When Hg₄C₄PN₇ in No. 1 is calculated with r2SCAN+rVV10, the reciprocal of the direction-averaged inverse hole effective mass is 1.001 mₑ and the maximum zone-centre phonon frequency ω_max of the modelled cell is 2150 1/cm. When Zn₈SeTe₇ in No. 115 is calculated with r2SCAN, the reciprocal of the direction-averaged inverse hole effective mass is 0.232 mₑ. When K₂CdZnP₂ in No. 187 is calculated with TASK, the reciprocal of the direction-averaged inverse hole effective mass is 0.219 mₑ. We ran MGGAC on Ga3BP3As in Amm2 and found that its reciprocal of the direction-averaged inverse hole effective mass is 0.261 mₑ.